Computed values

orthorhombic Mn-Pt-Cu compound Mn$_6$Pt$_5$Cu (space group Pmmm, #47) was studied in PET-OMat-S (machine-learned potential), where its ΔH$_f$ equals -0.29 eV per atom.

Within GGA-PBEsol, rhombohedral strontium calcium iridium oxide (SrCaIr$_3$O$_8$) (space group R3m, #160) is found to have a ΔH$_f$ of -1.51 eV per atom.

tetragonal silver vanadium oxide (Ag$_4$VO$_4$) (space group I$\bar{4}$, #82) was studied in DFT-LDA, where its ΔH$_f$ equals -1.13 eV per atom.

hexagonal lutetium monoselenide (space group P6$_3$/mmc, #194) was studied in BLYP (remark: doubtful: it includes the strain energy of another functional's geometry), where its ΔH$_f$ equals -1.44 eV per atom.